Computed values

formula; case; method; remark; result
amorphous SiO2 with 4.1 OH per nm²; "Si atom (in C4H12NSi; bonded to 2 H and N, and to O of the surface) of the adsorbed product of the step O-H* + SiH2(NHtBu)2 → O-SiH2(NHtBu)* + tBuNH2, coverage 0.69 per nm²"; r²SCAN on r²SCAN+rVV10 geometries; "one small patch, and a learned potential made the glass; the surface is metastable, as it has a lower form; the product may have lower forms"; "Bader atomic charge q(Si) in the electronic ground state 2.89 e; Bader charge of Si with the core hole (hole charge included) 2.56 e; Bader electrons gained by the adsorbate upon core-hole creation (overestimates the charge transfer) 0.23"
(2×1)-reconstructed Si(100) surface with one Si–OH and one Si–H per dimer, all Si–OH on the same side of the row; "surface Si atom (bonded to O and 2 Si, and to O of the adsorbate; 1.4 Å below the adsorbate-free surface's top heavy atom) beside reacted benzaldehyde (inserted into a surface Si-Si bond), adsorption density 0.85 nm⁻²"; r²SCAN on r²SCAN+rVV10 geometries; other products may be lower; "Bader atomic charge q(Si) in the electronic ground state 1.70 e; Bader charge of Si with the core hole (hole charge included) 0.88 e"